Simulation summary

InGa4P4As (Cm) / HISS+SOC / calculated Eg (direct): 2.426 eV
(110) GaZn₄Ba₅ surface (P4/mmm), film 11.3 angstroms in thickness / PBEsol / electron work function: 2.51 eV
(010) GaCa₂GeAs surface (P2₁/m), film 8.3 angstroms in thickness / r2SCAN / calculated Eg: 0.20 eV
Heusler AlPd₂Ti / PBEsol / formation energy from the elements: -0.77 eV atom⁻¹
Ta₂Se (P4/nmm), substitutional boron impurity at the selenium site, 1 of 8 replaced / HSE06 / D(E) averaged from about 0.4 eV below to about 0.4 eV above EF: 0.336 states/eV per atom
Cr₃TiC₂Si₂ (P3m1) / r2SCAN (remark: doubtful) / D(E) averaged from about 0.4 eV below to about 0.4 eV above EF: 0.568 states/eV per atom / spin polarization near EF: -9.56 % / largest local magnetic moment (spin contribution): 1.805 μ_B
A15 W₃Si (Pm3̄n) / AM05 / volume: 14.7 Å^3/atom
Ag₃Pt (Pm3̄m), substitutional magnesium impurity at the silver site, 1 of 24 replaced / OFR2 (remark: doubtful: it includes the strain energy of another functional's geometry) / ΔE_sub: -1.44 eV
Mo₄W₄Nb₃, thin (100)-oriented layer, ca. 14 Å thick, in the ordered crystal's own setting, outermost W sites occupied by Co / HSE06 / D(E) averaged from about 0.2 eV below to about 0.2 eV above EF: 0.486 states/eV per atom / spin polarization near EF: -2.07 % / largest local magnetic moment (spin contribution): 1.988 μ_B
Ag₂BaO₂ (I4₁/amd) / r2SCAN / formation energy from the elements: -1.32 eV atom⁻¹
ZnHf₂C (P2₁/m), neutral native hafnium interstitial, 32-atom simulation cell / PBEsol / D(E) averaged from about 0.4 eV below to about 0.4 eV above EF: 0.391 states/eV per atom
Bi₂Sb₄Se₄Te₅ (P1) / B1WC / calculated largest spacing between adjacent energy levels near the Fermi level: 0.541 eV / calculated energy separation between the highest filled and lowest empty states: 0.541 eV